{"formula": "Ag2GeSSe2", "sg": "Cmc21", "case": "-2.4% biaxial strain in the (001) plane", "xc": "DFT-PBEsol", "D(E) averaged from about 0.4 eV below to about 0.4 eV above EF [states/eV per atom]": 0.102, "ΔE vs. the undeformed cell [meV per atom]": 7.402, "avg. in-plane stress (+ = tension) [GPa]": -2.024}
{"formula": "niobium(IV) selenide (NbSe2)", "sg": "P6_3/mmc, No. 194", "case": "+1.5% strain applied along the [1-100] axis", "xc": "r2SCAN+D3(BJ)", "D(E) averaged from about 0.4 eV below to about 0.4 eV above EF [states/eV per atom]": 0.605, "ΔE vs. the undeformed cell [meV per atom]": 1.753, "uniaxial tensile stress (negative in compression) [GPa]": 1.887}
{"formula": "CaAuAl", "sg": "Pnma, No. 62", "xc": "WC", "D(E) averaged from about 0.4 eV below to about 0.4 eV above EF [states/eV per atom]": 0.450}
{"formula": "orthorhombic MnAl6", "xc": "optB86b-vdW", "D(E) averaged from about 0.4 eV below to about 0.4 eV above EF [states/eV per atom]": 0.337}
{"formula": "Ti3Si2O", "sg": "C2/m, No. 12", "xc": "TM", "D(E) averaged from about 0.4 eV below to about 0.4 eV above EF [states/eV per atom]": 0.621}
{"formula": "ZrTiB2", "sg": "P2_1/c, No. 14", "case": "fixed TiVB2 cell", "xc": "DFT-PBEsol", "D(E) averaged from about 0.4 eV below to about 0.4 eV above EF [states/eV per atom]": 0.513}
{"formula": "CrPt2Cd", "sg": "P4/mmm, No. 123", "xc": "DFT-PBEsol", "D(E) averaged from about 0.4 eV below to about 0.4 eV above EF [states/eV per atom]": 0.702, "GH [GPa]": 80.68, "VRH Young's modulus [GPa]": 211.8, "highest Γ-point phonon frequency of the simulation cell [1/cm]": 271.7, "maximum spin magnetic moment on a single atom [μ_B]": 2.060, "Poisson's ratio (Hill)": 0.313}
{"formula": "SrV2O4", "sg": "Cmcm", "case": "on the lattice of CaV2O4", "xc": "DFT-r2SCAN", "D(E) averaged from about 0.4 eV below to about 0.4 eV above EF [states/eV per atom]": 0.455, "GH [GPa]": 138.2, "VRH Young's modulus [GPa]": 353.2, "Poisson's ratio (Hill)": 0.277, "polycrystalline longitudinal sound velocity [km/s]": 8.658, "transverse sound velocity vt of the polycrystalline aggregate [km/s]": 4.805}
{"formula": "Ta2W2S7Te", "sg": "P3m1, No. 156", "xc": "revTPSS", "D(E) averaged from about 0.4 eV below to about 0.4 eV above EF [states/eV per atom]": 0.409}
{"formula": "IrCoNi4Al6", "sg": "I4mm, No. 107", "xc": "optB88-vdW", "D(E) averaged from about 0.4 eV below to about 0.4 eV above EF [states/eV per atom]": 0.497}
{"formula": "Ba2SrCu3As3", "sg": "R32, No. 155", "case": "+0.5% strain applied along the [11-20] axis", "xc": "vdW-DF2", "D(E) averaged from about 0.4 eV below to about 0.4 eV above EF [states/eV per atom]": 0.275}
{"formula": "CuSn2O3", "sg": "P4mm, No. 99", "xc": "DFT (LDA)", "D(E) averaged from about 0.4 eV below to about 0.4 eV above EF [states/eV per atom]": 0.324}